formula, space group, system, method, remark, result
Mg4Cd4S2AsTe5, P2, middle pair, PBEsol, -, pair interaction energy E_int (negative values indicate attraction) -0.005 eV
YFeAl4, Pmma, -, HSE06, -, D(E) averaged from about 0.4 eV below to about 0.4 eV above EF 0.371 states/eV per atom
Y3PtAl3Si2, P-62m, -, HSE12, -, D(E) averaged from about 0.2 eV below to about 0.2 eV above EF 0.300 states/eV per atom
Sc2Mn2CSi2, I4/mmm, "niobium replacing scandium, 1 in 10", PBEsol, -, substitution energy E_sub 0.45 eV
TaZrS4, P2/m, -, rVV10, -, D(E) averaged from about 0.4 eV below to about 0.4 eV above EF 0.410 states/eV per atom
D022 vanadium trialuminide, -, "germanium replacing vanadium, 1 in 9", PBEsol, -, substitution energy E_sub 2.92 eV
MgZr3Pt2PdAl2(010) slab, Amm2, 12.4 Å film, MACE-MPA-0 (machine-learned potential), -, γ_surf 1.83 J m⁻²
ScGe (scandium monogermanide), Pnma, "(001) surface, 8.1 Å film", r2SCAN+SOC, -, γ_surf 1.72 J m⁻²
Ga7P2Sb5, Cm, "neutral missing gallium atom (site 7 of 7), 42-atom cell, from the pure elements", PBEsol+D3(BJ), doubtful: it includes the strain energy of another functional's geometry, formation energy 2.79 eV
SrZrGeO5, C2/c, "tantalum replacing zirconium, 1 in 4", vdW-DF3-opt2, -, substitution energy E_sub 2.58 eV
Ca2SnO4 (dicalcium stannate), Pbam, "cadmium replacing tin, 1 in 4", r2SCAN, -, total spin magnetic moment of the cell 2 μ_B; maximum site-projected spin moment 0.294 μ_B
SrRuFeO6(11-20) slab, P312, 7.6 Å film, r2SCAN+rVV10, -, maximum site-projected spin moment 2.883 μ_B